Calculated properties

- Cl at the grain boundary of a Σ7 (321)[-111] symmetric tilt bicrystal of fcc Rh, solute coverage 1.23 atoms/nm²: RPBE (remark: the same calculation in r2SCAN missed its lab check) segregation energy from its most stable site in bulk Rh (negative if bound) (most stable site) -1.46 eV
- O diffusion along the coincidence interface of Rh(111) with Ta-terminated WC-type TaN(0001), matched at 16:13 surface cells, rotated by 13.9°, TaN strained by 1.5% and 1.5%: RPBE (remark: the same calculation in r2SCAN missed its lab check; an idealized interface) segregation energy from its most stable site in bulk Rh (negative if bound) -3.55 eV
- H diffusion along the coincidence interface of Rh(111) with Al-terminated α-Al2O3(0001), matched at 3:1 surface cells, rotated by 30°, Al2O3 strained by -2.2% and -2.2%: RPBE (remark: the same calculation in r2SCAN missed its lab check; an idealized interface; the cell's two interfaces act on each other across the thin layer) segregation energy from its most stable site in bulk Rh (negative if bound) -0.02 eV
- C diffusion along the coincidence interface of Rh(111) with N-terminated TiN(111), matched at 16:13 surface cells, rotated by 13.9°, TiN strained by -0.4% and -0.4%: PBEsol (remark: the same calculation in r2SCAN missed its lab check; an idealized interface) segregation energy from its most stable site in bulk Rh (negative if bound) -0.10 eV
- O diffusion along the coincidence interface of Rh(111) with O-terminated α-quartz SiO2(0001), 13:4 surface unit cells, twist angle 13.9°, in-plane strain in SiO2 of -1.5% and -1.5%: r2SCAN (remark: this method missed its lab check; an idealized interface) segregation energy from its most stable site in bulk Rh (negative if bound) -2.04 eV